According to HSE12, RuPtNi3Al5 (P4mm) has an electronic DOS in a window of about ±0.2 eV centered on the Fermi energy of 0.242 states/eV per atom.
At the PBEsol level, a (110) slab of AuSn (thickness ~15 Å, Pd replacing the outermost Au atoms) shows an electronic DOS in a window of about ±0.2 eV centered on the Fermi energy of 0.465 states/eV per atom.
At the PBEsol level, a (110) slab of MgSc2In (Pmmm) (film thickness 5.2 Å) shows an electronic DOS in a window of about ±0.2 eV centered on the Fermi energy of 1.629 states/eV per atom.
At the AM05 level, the (100) surface of LaZr2Ga2 (I4/mmm) (4.3 Å film) shows an electronic DOS in a window of about ±0.2 eV centered on the Fermi energy of 1.571 states/eV per atom.
According to LDA, a (100) slab of Sr2Pd2Bi3 (thickness ≈ 11 Å, indices referred to the ordered cell, Sb substituted for the outermost Bi) has an electronic DOS in a window of about ±0.2 eV centered on the Fermi energy of 0.294 states/eV per atom.
According to r²SCAN+SOC, a (010) slab of Ba2SrPd (Immm) (film thickness 9.1 Å) has an electronic DOS in a window of about ±0.2 eV centered on the Fermi energy of 1.066 states/eV per atom.
According to r²SCAN+SOC, AuInBi (P63mc) has an electronic DOS in a window of about ±0.2 eV centered on the Fermi energy of 0.480 states/eV per atom.
At the HSE06 level, the (001) surface of Sc2NO (C2/c) (4.4 Å film) shows an electronic DOS in a window of about ±0.2 eV centered on the Fermi energy of 0.455 states/eV per atom.